Computed values

MgMnNiGa [F-43m] by DFT (PBE) → formation energy per atom -0.08 eV atom⁻¹
β-GaAlO3 by r2SCAN meta-GGA → formation energy per atom -2.70 eV atom⁻¹
perovskite CdTcO3 by r2SCAN meta-GGA → formation energy per atom -1.52 eV atom⁻¹
LuMgGa [P-62m] by r2SCAN meta-GGA → formation energy per atom -0.51 eV atom⁻¹
KLiMg2Bi2 [P-3m1] by r2SCAN meta-GGA → formation energy per atom -0.54 eV atom⁻¹
SrSbF5 [Pbcm] by r2SCAN meta-GGA → formation energy per atom -3.27 eV atom⁻¹
Co2FeSbO6 [R3] by r2SCAN+U → formation energy per atom -1.53 eV atom⁻¹
Ba2CePaO6 [C2/m] by r2SCAN meta-GGA → formation energy per atom -3.57 eV atom⁻¹
Rb2NaYBr6 [Fm-3m] by r2SCAN+rVV10 → formation energy per atom -2.03 eV atom⁻¹
SrZnSb2 [Pnma] by r2SCAN+rVV10 → formation energy per atom -0.69 eV atom⁻¹
Fe2VO4 [Imma] by r2SCAN+U → formation energy per atom -1.94 eV atom⁻¹
YWN3 [Pna2_1] by r2SCAN meta-GGA → formation energy per atom -1.19 eV atom⁻¹